DFT results

A Ti substitutional on Nb in Nb₄Co₅Sb₅ in I4̄ (1 in every 8 substituted) was studied in MS0 (remark: doubtful), where its total spin magnetic moment of the cell equals 1 μB.